YbHgPb (space group P63/mmc) was studied in r²SCAN, where its colour CIELAB (L*) equals 83, its colour CIELAB (a*) equals 0.00, its colour CIELAB (b*) equals 1 and its colour CIELAB (C*) equals 1.
Y5MgRh6 (space group Immm) was studied in r²SCAN, where its colour CIELAB (L*) equals 75, its colour CIELAB (a*) equals 3, its colour CIELAB (b*) equals 17 and its colour CIELAB (C*) equals 17.
BaAg3 (space group R-3m, no. 166) was studied in r²SCAN, where its colour CIELAB (L*) equals 81, its colour CIELAB (a*) equals 2, its colour CIELAB (b*) equals 3 and its colour CIELAB (C*) equals 4.
Within r²SCAN, SrPd2GaAl (space group P4/nmm, no. 129) is found to have a colour CIELAB (L*) of 87, a colour CIELAB (a*) of -1, a colour CIELAB (b*) of 5 and a colour CIELAB (C*) of 5.